Calculated properties

compound	space group	system	functional	atomic volume [Å3/atom]
trisilver arsenide	Pmm2	biaxially strained by -1% in the (001) plane	PBEsol	17.0